α-cristobalite SiO2(101) with 4.9 single silanols per nm², band of the Si-O stretch of OH bonded to Si (mixed with the motion of the slab's own bonds; the higher in wavenumber of 2 such; one mode per cell) at the reacting site after the step O-HfCl3* + iPrOH → O-HfCl2(OiPr)* + HCl (earlier: HfCl4 binds at O-H and loses Cl as HCl), 1.6 nm² cell by GGA-PBEsol (remark: another conformer than in r2SCAN+rVV10; the product may have lower forms) -> mean length of the stretching bonds 1.622 Å